Computed values

| Formula | System | Theory | Remark | Result |
|---|---|---|---|---|
| gaseous TaCl3(Me-amd) | name: trichloro(N,N'-dimethylacetamidinato)tantalum | ωB97M-V//ωB97X-D3(BJ) | not checked against measurements | AIE 6.07 eV |
| gaseous SbCl(NEtMe) | name: chloro(ethylmethylamido)antimony | ωB97M-V//ωB97X-D3(BJ) | not checked against measurements | AIE 6.76 eV |
| gaseous Sc(OAc)2 | name: bis(acetato)scandium | ωB97M-V//ωB97X-D3(BJ) | not checked against measurements | AIE 5.61 eV |
| gaseous VCl3(OSiMe3) | name: trichloro(trimethylsiloxo)vanadium | ωB97M-V//ωB97X-D3(BJ) | not checked against measurements | AIE 8.50 eV; electron affinity (vertical) 2.86 eV; electron affinity (adiabatic) 3.61 eV |
| gaseous LaCpBr | name: bromo(cyclopentadienyl)lanthanum | ωB97M-V//ωB97X-D3(BJ) | not checked against measurements | AIE 5.12 eV |
| gaseous Zr(OMe)2(OSiMe3) | name: dimethoxo(trimethylsiloxo)zirconium | ωB97M-V//ωB97X-D3(BJ) | not checked against measurements | IP_ad (cation rearranges during geometry optimization) 5.65 eV |
| gaseous TiCl2(hmds) | name: (bis(trimethylsilyl)amido)dichlorotitanium | ωB97M-V//ωB97X-D3(BJ) | not checked against measurements | IP_ad (cation rearranges during geometry optimization) 6.76 eV |